Calculated properties

[CCSD(T)-corrected RPA+rSE//r2SCAN+rVV10] Si(100)-(2×1) with one Cl on each dimer atom and adsorbed H₂S, adsorbed as the whole molecule, 0.85 per square nanometre (remark: not checked against measurements): ΔE_ads (negative means binding) = -0.17 eV
[transition-state theory on r2SCAN+rVV10] amorphous SiO₂ surface bearing 4.1 OH groups per nm², HfCl4 adsorbed on a full inhibitor layer of 1,2,4-triazole (bound by triazole + OH* → C2H2N3* + H2O; 3.4 per nm²), less one molecule per cell,, supercell area of 1.45 nm² (remark: not checked against measurements; one patch of a glass that a learned potential made; the slab has a lower form; with estimated vibrations): Arrhenius activation energy for molecular desorption (250 °C) = 1.67 eV, log10 A (s⁻¹), molecular desorption, 250 °C = 18.6, log10(k_des/s⁻¹) for molecular desorption at 150 °C = -1.2, log10(k_des/s⁻¹) for molecular desorption at 250 °C = 2.6, log10(k_des/s⁻¹) for molecular desorption at 350 °C = 5.1
[HSE06 on r2SCAN geometries] amorphous In-Ga-Zn oxide (In:Ga:Zn = 5:1:6), Zn atom (bonded to 4 O; 2.23 Å from the defect) at an O vacancy (charge +2; the missing O was bonded to 2 In and 2 Zn; nearest metals In at 2.2 Å, Zn at 2.2 Å, Zn at 2.2 Å, In at 2.3 Å and Zn at 3.6 Å) (remark: such values missed their lab check; a learned potential made the glass; includes a lasting rearrangement of the glass; the sign means little, as η is near 1): ⁶⁷Zn quadrupolar coupling constant C_Q = 17.7 MHz
[r2SCAN+rVV10//rev-vdW-DF2] CH₃C(C)CH adsorbate on Al₃Ti(110), Al-terminated (remark: the same calculation in rev-vdW-DF2 missed its lab check): formation energy (reference species: CH₄(g), H₂(g)) = 4.60 eV